At the RPBE + harmonic transition-state theory on rescaled r²SCAN geometries and vibrations level, interstitial O diffusion in platinum dialuminide in Fm-3m (at 1 bar O2, assuming a dilute solution and no compound formation) (remark: not checked against measurements; a lower, broken-up form of the interstitial isn't counted; beyond the dilute limit, so only a formal value) shows a log10 of the permeability in atoms/(m s) (100 °C) of 32.0, a log10 of the permeability in atoms/(m s) (400 °C) of 25.8 and a log10 of the permeability in atoms/(m s) (800 °C) of 22.9.
At the ωB97M-V//ωB97X-D3(BJ) level, the gas-phase dissociative electron attachment e⁻ + SbHMe → SbMe + H⁻ (remark: not checked against measurements) shows a thermochemical threshold energy at 0 K of 1.87 eV.
According to ωB97M-V//PBE0-D3(BJ), gaseous MoEt5 has a ground-state spin multiplicity of 2.
At the CCSD(T)//ωB97X-D3(BJ) level, the gas-phase dissociative electron attachment e⁻ + C2H3Cl → CHClCH + H⁻ (parent molecule: chloroethylene) (remark: not checked against measurements) shows a thermochemical threshold energy at 0 K of 4.05 eV.
According to transition-state theory on rev-vdW-DF2//r²SCAN+rVV10, the reaction MoO2Cl2 → MoO2Cl* + Cl* at a full inhibitor layer of aniline (bound by aniline + OH* → C6H6N* + H2O; 4.3 per nm²), less one molecule per cell, on amorphous InGaZnO4 with 6.9 OH per nm² (1.16 nm² cell, gas at 10 Pa) (remark: not checked against measurements; one patch of a glass that a learned potential made; the product can fall back, so it assumes a further step that takes 1 s; the slab has a lower form; with estimated vibrations) has a log10 of the net rate per site in s⁻¹, ignoring competing reactions (250 °C) of -10.3, a log10 of the net rate per site in s⁻¹, ignoring competing reactions (400 °C) of -11.0 and a log10 of the net rate per site in s⁻¹, ignoring competing reactions (550 °C) of -11.3.
At the transition-state theory on r²SCAN+rVV10 level, the reaction F* + BuSH → SBu* + HF (BuSH = butanethiol) on F-covered TiN(111) with all sites of the next N plane occupied by F (10 Pa gas pressure, 0.93 nm² cell) (remark: not checked against measurements) shows a Arrhenius activation energy of desorption of the gaseous product (250 °C) of 0.25 eV, a log10 of the prefactor of desorption of the gaseous product in s⁻¹ (250 °C) of 14.7 and a log10 of the rate constant of desorption of the gaseous product in s⁻¹ (250 °C) of 12.3.
At the r²SCAN+rVV10 level, one He atom in a-SiCN:H (21 at.% H, Si46N32C26H28) (energetically preferred site in one glass model, centered 2.37 Å from the nearest atom of the unperturbed network, closest approach He–H at 2.39 Å, guest at rest) (remark: the glass is a bond-switching model) shows a harmonic wavenumber of the guest with the glass held still (highest mode) of 190 cm-1, a harmonic wavenumber of the guest with the glass held still (2nd highest mode) of 90 cm-1 and a harmonic wavenumber of the guest with the glass held still (3rd highest mode) of 70 cm-1.
According to r²SCAN+rVV10//rev-vdW-DF2, SiIOC(CH3)(CHC(CH3)(O)) adsorbed on Si-terminated CoSi2(111) (remark: the same calculation in rev-vdW-DF2 missed its lab check) has a formation energy (against CH4(g), H2O(g), SiH4(g), HI(g) and H2(g)) of 2.63 eV.
At the scalar-relativistic r²SCAN level, a two-atom system of uncharged Ti and Mn in free space (lowest potential curve found, separated-atom asymptote set to zero) (remark: not checked against measurements) shows an interaction energy (0.2 Å apart) of 10293.6 eV, an interaction energy (0.25 Å apart) of 6357.5 eV, an interaction energy (0.3 Å apart) of 4074.6 eV, an interaction energy (0.35 Å apart) of 2726.1 eV, an interaction energy (0.4 Å apart) of 1905.4 eV and an interaction energy (0.45 Å apart) of 1385.6 eV.
According to harmonic transition-state theory on r²SCAN+rVV10//rev-vdW-DF2, the reaction N2H4* + O* → NH2NH* + OH* on W(110) (remark: the same calculation in rev-vdW-DF2 missed its lab check on barriers; the barrier may be too low, as DFT didn't follow the whole path) has a log10 of the forward rate constant in s⁻¹ (200 °C, per site at unit coverages) of 6.7, a log10 of the forward rate constant in s⁻¹ (300 °C, per site at unit coverages) of 7.7, a log10 of the forward rate constant in s⁻¹ (400 °C, per site at unit coverages) of 8.5 and a log10 of the backward rate constant in s⁻¹ (300 °C, per site at unit coverages) of 7.1.
According to scalar-relativistic r²SCAN, a two-atom system of uncharged B and Ni in free space (lowest state identified, spin-unrestricted SCF) has an expectation value of S² (0.35 Å apart) of 3.75, an expectation value of S² (0.4 Å apart) of 3.75, an expectation value of S² (0.45 Å apart) of 3.75, an expectation value of S² (0.5 Å apart) of 3.75, an expectation value of S² (0.6 Å apart) of 0.81 and an expectation value of S² (0.7 Å apart) of 0.76.
At the RPBE on r²SCAN+rVV10 geometries level, one Mn atom on free-standing monolayer 1H-WS2 with one S vacancy in the upper face (remark: the same calculation in r2SCAN+rVV10 missed its lab check) shows a binding energy (at its deepest site, against the free atom, positive if bound) of 2.59 eV, an energy relative to the free atom (at the transition state for passing through) of 2.41 eV, an energy relative to an adatom on the pristine sheet (at its deepest site) of -2.64 eV and an energy relative to an adatom on the pristine sheet (at the transition state for passing through) of 2.36 eV.